B1 CeP was studied in r²SCAN+rVV10, where its PDOS(E_F) of cerium 5d orbitals per eV per atom of Ce equals 0.16, its PDOS(E_F) of cerium 4f orbitals per eV per atom of Ce equals 2.24 and its PDOS(E_F) of phosphorus 3p orbitals per eV per atom of P equals 0.036. Within r²SCAN, Sr2Pd3Al9 (C2/c) is found to have a PDOS(E_F) of strontium 4d orbitals per eV per atom of Sr of 0.33, a PDOS(E_F) of palladium 4d orbitals per eV per atom of Pd of 0.071 and a PDOS(E_F) of aluminum 3p orbitals per eV per atom of Al of 0.14. Within r²SCAN, Ga2Pd2Ba (P21/c, monoclinic) is found to have a PDOS(E_F) of barium 5d orbitals per eV per atom of Ba of 0.46, a PDOS(E_F) of palladium 4d orbitals per eV per atom of Pd of 0.17, a PDOS(E_F) of gallium 4s orbitals per eV per atom of Ga of 0.051 and a PDOS(E_F) of gallium 4p orbitals per eV per atom of Ga of 0.49. Within r²SCAN, Ti6FeCo (Amm2) is found to have a PDOS(E_F) of titanium 3d orbitals per eV per atom of Ti of 0.94, a PDOS(E_F) of iron 3d orbitals per eV per atom of Fe of 0.50 and a PDOS(E_F) of cobalt 3d orbitals per eV per atom of Co of 0.59. ZrPu3K4S8 (R-3m, rhombohedral) was studied in r²SCAN+rVV10, where its PDOS(E_F) of plutonium 6d orbitals per eV per atom of Pu equals 0.30, its PDOS(E_F) of plutonium 5f orbitals per eV per atom of Pu equals 1.94, its PDOS(E_F) of zirconium 4d orbitals per eV per atom of Zr equals 0.97 and its PDOS(E_F) of sulfur 3p orbitals per eV per atom of S equals 0.046. Within r²SCAN, BaPdPtSn (R3m) is found to have a PDOS(E_F) of barium 5d orbitals per eV per atom of Ba of 0.41, a PDOS(E_F) of palladium 4d orbitals per eV per atom of Pd of 0.27, a PDOS(E_F) of platinum 5d orbitals per eV per atom of Pt of 0.35, a PDOS(E_F) of tin 5s orbitals per eV per atom of Sn of 0.040 and a PDOS(E_F) of tin 5p orbitals per eV per atom of Sn of 0.81. ZnAu9Ag2 (P4/mmm, tetragonal) was studied in r²SCAN, where its PDOS(E_F) of silver 4d orbitals per eV per atom of Ag equals 0.035, its PDOS(E_F) of gold 5d orbitals per eV per atom of Au equals 0.097 and its PDOS(E_F) of zinc 3d orbitals per eV per atom of Zn equals 0.004. Ir3CoFe (R3m, rhombohedral) was studied in r²SCAN, where its PDOS(E_F) of iron 3d orbitals per eV per atom of Fe equals 0.73, its PDOS(E_F) of cobalt 3d orbitals per eV per atom of Co equals 1.13 and its PDOS(E_F) of iridium 5d orbitals per eV per atom of Ir equals 0.85. PaYCs2Se4 (P2/m, monoclinic) was studied in r²SCAN+rVV10, where its PDOS(E_F) of yttrium 4d orbitals per eV per atom of Y equals 0.31, its PDOS(E_F) of protactinium 6d orbitals per eV per atom of Pa equals 0.89, its PDOS(E_F) of protactinium 5f orbitals per eV per atom of Pa equals 2.29 and its PDOS(E_F) of selenium 4p orbitals per eV per atom of Se equals 0.040. Within r²SCAN, SnNi3Mg2 (P63/mmc, hexagonal) is found to have a PDOS(E_F) of nickel 3d orbitals per eV per atom of Ni of 0.51, a PDOS(E_F) of tin 5s orbitals per eV per atom of Sn of 0.053 and a PDOS(E_F) of tin 5p orbitals per eV per atom of Sn of 0.44. MnAu6 (P4/mmm) was studied in r²SCAN, where its PDOS(E_F) of manganese 3d orbitals per eV per atom of Mn equals 0.28 and its PDOS(E_F) of gold 5d orbitals per eV per atom of Au equals 0.077. Within r²SCAN, Co5ZrP2 (Immm, orthorhombic) is found to have a PDOS(E_F) of zirconium 4d orbitals per eV per atom of Zr of 0.23, a PDOS(E_F) of cobalt 3d orbitals per eV per atom of Co of 0.69 and a PDOS(E_F) of phosphorus 3p orbitals per eV per atom of P of 0.077. ZnFeMg (Imma, orthorhombic) was studied in r²SCAN, where its PDOS(E_F) of iron 3d orbitals per eV per atom of Fe equals 0.81 and its PDOS(E_F) of zinc 3d orbitals per eV per atom of Zn equals 0.012. Within r²SCAN, Y2Au3Ga6 (P-62m) is found to have a PDOS(E_F) of yttrium 4d orbitals per eV per atom of Y of 0.75, a PDOS(E_F) of gold 5d orbitals per eV per atom of Au of 0.069, a PDOS(E_F) of gallium 4s orbitals per eV per atom of Ga of 0.038 and a PDOS(E_F) of gallium 4p orbitals per eV per atom of Ga of 0.29. Within r²SCAN, Ir8Y3Ca (R3m, rhombohedral) is found to have a PDOS(E_F) of calcium 3d orbitals per eV per atom of Ca of 0.16, a PDOS(E_F) of yttrium 4d orbitals per eV per atom of Y of 0.37 and a PDOS(E_F) of iridium 5d orbitals per eV per atom of Ir of 0.88. Within r²SCAN, InCoTi (Cmcm, orthorhombic) is found to have a PDOS(E_F) of titanium 3d orbitals per eV per atom of Ti of 0.40, a PDOS(E_F) of cobalt 3d orbitals per eV per atom of Co of 0.26, a PDOS(E_F) of indium 5s orbitals per eV per atom of In of 0.058 and a PDOS(E_F) of indium 5p orbitals per eV per atom of In of 0.26.